Computed values

AgRe₄O₈F₁₃ (C2) / r2SCAN+rVV10 / field gradient Vzz (Ag) -1.91 ×10²¹ V/m² / field gradient's asymmetry (Ag) 0.04
Y2IrSi2 (C2/m) / r2SCAN / states at the Fermi level 0.36 per eV per atom
Sc₃GeS₂ (P3̄m1) / r2SCAN / nearest neighbours (Sc–S) 2.63 Å / nearest neighbours (Sc–Ge) 2.66 Å
ScAlN₂ (Pmc2₁) / r2SCAN / elastic constant (C44) 115 GPa / elastic constant (C55) 96.4 GPa / elastic constant (C66) 27.9 GPa
Mn₇Pd₉ (I4/mmm) / r2SCAN / bulk modulus 146 GPa
Na2TlUCl6 (R3) / r2SCAN+U / sizes of spin moments (with spin-orbit coupling, U) 2.61 μB / net spin moment (with spin-orbit coupling) 2.90 μB per formula unit
RbLaW2O8 (C2/m) / r2SCAN / hole mass (at 11° from the normal to the bc plane) 2.7 m_e / hole mass (along b) 8.3 m_e / hole mass (at 11° from c) 24 m_e
TiPd₂Pt (P4/mmm) / r2SCAN / mean Bader basin volume (Ti) 9.3 Å³ / mean Bader basin volume (Pd) 15.7 Å³ / mean Bader basin volume (Pt) 18.6 Å³